CuPtF6 (space group P-1)
functional: r²SCAN and HSE06
band center of the strongest IR absorption: 562 cm^-1
highest infrared intensity among the vibrational modes: 569 km/mol
IR intensity summed over all modes: 1887 km/mol
highest infrared-active longitudinal optical mode frequency: 654 cm^-1

zinc chloride (ZnCl₂) (space group P4₂/nmc)
functional: r²SCAN+rVV10 and r²SCAN
band center of the strongest IR absorption: 266 cm^-1
highest infrared intensity among the vibrational modes: 250 km/mol
IR intensity summed over all modes: 368 km/mol
highest infrared-active longitudinal optical mode frequency: 318 cm^-1

iron gallium fluoride (FeGaF₆) (space group R3̄)
functional: r²SCAN+U and HSE06
band center of the strongest IR absorption: 534 cm^-1
highest infrared intensity among the vibrational modes: 985 km/mol
IR intensity summed over all modes: 2795 km/mol
highest infrared-active longitudinal optical mode frequency: 669 cm^-1

BaCoO2 (space group P3121)
functional: r²SCAN+U and HSE06
band center of the strongest IR absorption: 504 cm^-1
highest infrared intensity among the vibrational modes: 833 km/mol
IR intensity summed over all modes: 2560 km/mol
highest infrared-active longitudinal optical mode frequency: 630 cm^-1

sodium strontium gallium arsenide (Na₃Sr₃GaAs₄) (space group P6₃mc)
functional: r²SCAN+rVV10 and r²SCAN
band center of the strongest IR absorption: 154 cm^-1
highest infrared intensity among the vibrational modes: 417 km/mol
IR intensity summed over all modes: 2454 km/mol
highest infrared-active longitudinal optical mode frequency: 246 cm^-1

LiH₂AsO₄ (space group Pna2₁)
functional: r²SCAN
band center of the strongest IR absorption: 2598 cm^-1
highest infrared intensity among the vibrational modes: 3006 km/mol
IR intensity summed over all modes: 10561 km/mol
highest infrared-active longitudinal optical mode frequency: 2884 cm^-1

Mg₂InSbN₄ (space group Pmn2₁)
functional: r²SCAN
band center of the strongest IR absorption: 473 cm^-1
highest infrared intensity among the vibrational modes: 1630 km/mol
IR intensity summed over all modes: 6791 km/mol
highest infrared-active longitudinal optical mode frequency: 736 cm^-1

lithium gadolinium chloride (LiGdCl₄) (space group I4₁/a)
functional: r²SCAN and HSE06
band center of the strongest IR absorption: 335 cm^-1
highest infrared intensity among the vibrational modes: 585 km/mol
IR intensity summed over all modes: 1480 km/mol
highest infrared-active longitudinal optical mode frequency: 394 cm^-1